We ran r²SCAN-L on Ta4V5 (I4/mmm) (remark: doubtful: the cells may be in different spin or electronic states, so their differences needn't come from the stated change) and found that its N(E) within ~0.2 eV of EF is 1.612 states/eV per atom.
When B₂Hf₃N (P3̄m1) is calculated with SCAN+rVV10, the N(E) within ~0.2 eV of EF is 0.250 states/eV per atom.
When Ge₂NZr₆ (P3̄1m) is calculated with HSE, the N(E) within ~0.2 eV of EF is 0.548 states/eV per atom, the shear modulus (VRH average) is 29.28 GPa, the modulus of elasticity (Hill average) is 80.52 GPa, the elastic modulus C11 is 188.0 GPa, the elastic modulus C12 is 61.34 GPa and the elastic modulus C13 is 67.89 GPa.
We ran r²SCAN on CaCo₅ (P6/mmm) (+3.6% [112̄0]/[11̄00] shear strain) (remark: doubtful: the cells may be in different spin or electronic states, so their differences needn't come from the stated change) and found that its N(E) within ~0.2 eV of EF is 0.914 states/eV per atom, its spin polarisation in the vicinity of the Fermi level is -77.71 % and its largest local magnetic moment (spin contribution) is 1.825 μ_B.
When CoCu₃Sn₄ (P3̄m1) is calculated with GGA-PBEsol, the N(E) within ~0.2 eV of EF is 0.418 states/eV per atom, the shear modulus (VRH average) is 42.01 GPa, the modulus of elasticity (Hill average) is 111.1 GPa, the elastic modulus C11 is 143.2 GPa, the elastic modulus C12 is 92.73 GPa and the elastic modulus C13 is 75.45 GPa.
We ran LAK on Ru2PtAl4 (R-3m) and found that its N(E) within ~0.2 eV of EF is 0.424 states/eV per atom.
When Pd₃Si₄ (R3̄m) is calculated with SCAN, the N(E) within ~0.2 eV of EF is 0.308 states/eV per atom.
When AgCl₃K (R3̄c) is calculated with SCAN, the N(E) within ~0.2 eV of EF is 0.266 states/eV per atom.
When IrW₃ (Pm3̄n) is calculated with vdW-DF3-opt2, the N(E) within ~0.2 eV of EF is 0.985 states/eV per atom.
We ran HSE on Al₂PdPt₃Y₂ (P3m1) (uniaxial strain ε = -1.5% along [0001]) and found that its N(E) within ~0.2 eV of EF is 0.451 states/eV per atom.
We ran BEEF-vdW on Ag₂HgSc₃ (P4/mmm) and found that its N(E) within ~0.2 eV of EF is 0.987 states/eV per atom.
When Mg₂PtSr (Cmcm) is calculated with r²SCAN, the N(E) within ~0.2 eV of EF is 0.533 states/eV per atom.
When LaSn (Pm3̄m) is calculated with PBEsol+SOC, the N(E) within ~0.2 eV of EF is 1.456 states/eV per atom.
When CMo₂N₃Nb₂ (P3m1) (uniaxial strain ε = -2.4% along [0001]) is calculated with BLYP, the N(E) within ~0.2 eV of EF is 0.457 states/eV per atom.
We ran WC on O₆PtSr₂V (Fm3̄m) (remark: doubtful) and found that its N(E) within ~0.2 eV of EF is 0.516 states/eV per atom.
When Al₂IrMg₄Pt (P6̄m2) (biaxial ε∥ = -1%, (0001) plane) is calculated with HSE, the N(E) within ~0.2 eV of EF is 0.310 states/eV per atom, the energy relative to the unstrained structure is 2.285 meV per atom and the half-trace of the in-plane stress tensor (compression negative) is -2.427 GPa.